- GaInY₂O₆ in #187, +2% strain along [11̄00], no Poisson relaxation: HSE06@PBE calculated E_gap 3.7 eV
- Sr3O2Se in P-3m1: mBJ calculated E_gap 2.9 eV
- ZrHfSe₄ in #115: HSE06@PBE calculated E_gap 1.1 eV
- Sn₃HfO₈ in #10: GGA-PBEsol calculated E_gap 1.6 eV
- stannite-type CoCu₂SiS₄: LAK calculated E_gap 0.6 eV
- SnPbRb₂F₆ in #123: r²SCAN calculated E_gap 2.3 eV
- HfSi₃C₄ in #156, P = 1.5 GPa: HSE calculated E_gap 1.6 eV
- SnPbMg₂Li₄ in #166, +3% strain along [0001], no Poisson relaxation: GGA-PBEsol calculated E_gap 0.0 eV